## β-Si3N4(0001) with 6.0 × 10^14 cm⁻² NH2 and 6.0 × 10^14 cm⁻² NH, etch step (*N)2Si(OH)2 + HCOOH(g) → (*N)Si(OCHO)(OH)2 + *NH (HCOOH breaking the Si-N back bond; once the site has reacted with 1 H2O; the site also has a dative bond to *NH2), in-plane supercell area: 1.50 nm2
r²SCAN+rVV10 results
interatomic Si-O distance in the activated complex (bond made by the reaction): 2.03 angstrom
interatomic N-H distance in the activated complex (bond made by the reaction): 1.61 angstrom
r(O-H) at the TS, bond broken: 1.18 angstrom
r(Si-N) at the TS, bond broken: 3.02 angstrom
minimum possible magnitude of the TS imaginary frequency: 1128 cm^-1

## α-quartz SiO2(0001) with 9.7 geminal silanols per nm², etch step (*O)2SiF(OH) + H2O(g) → (*O)SiF(OH)2 + *OH (H2O breaking the Si-O back bond), 1.44 nm² cell
r²SCAN+rVV10 results
interatomic Si-O distance in the activated complex (bond made by the reaction): 1.81 angstrom
interatomic O-H distance in the activated complex (bond made by the reaction): 1.30 angstrom
r(O-H) at the TS, bond broken: 1.15 angstrom
r(Si-O) at the TS, bond broken: 1.90 angstrom
minimum possible magnitude of the TS imaginary frequency: 872 cm^-1

## Si0.5Ge0.5(100)-(2×1):H (one H per dimer atom), etch step (*GeH)(*Si)2Si(OH) + H2O(g) → (*Si)2Si(OH)2 + *GeH2 (H2O breaking the Si-Ge dimer bond), silicon atom with starting bonds of 1.66 Å to oxygen, 2.35 and 2.36 Å to silicon and 2.47 Å to germanium, losing the 2.47 Å bond, 1.22 nm² simulation cell
r²SCAN+rVV10 results
remark: one random arrangement of the alloy
Si-O distance at the transition state (a bond that the reaction forms): 1.89 Å
Ge-H distance at the transition state (a bond that the reaction forms): 2.34 Å
scissile O–H bond length in the transition structure: 0.99 angstrom
scissile Si–Ge bond length in the transition structure: 3.10 angstrom

## one-OH-one-H-per-dimer Si(100)-(2×1) with all OH on the same side of the row, etch step (*Si)2(*SiH)Si(OH) + H2O(g) + H2O(g) → (*Si)2Si(OH)2 + *SiH2 + H2O(g) (H2O breaking the Si-Si dimer bond, with a second H2O as the proton's relay), in-plane supercell area: 1.18 nm2
r²SCAN+rVV10 results
interatomic Si-O distance in the activated complex (bond made by the reaction): 1.74 angstrom
interatomic O-H distance in the activated complex (bond made by the reaction): 1.16 angstrom
interatomic Si-H distance in the activated complex (bond made by the reaction): 2.53 angstrom
O-H interatomic distance at the saddle point, shorter of two bonds the reaction breaks: 0.99 angstrom
O-H distance at the transition state, a bond that the reaction breaks, longer of two: 1.24 angstrom
r‡(Si-Si), bond cleaved in the reaction: 3.58 angstrom